Computed values

[r2SCAN] HfSbTe in #71, (100) facet, d_slab = 9.6 Å: specific surface energy = 1.07 J m-2
[PBEsol] WV₂Si₂ in #127, (100) facet, d_slab = 19.3 Å: specific surface energy = 2.62 J m-2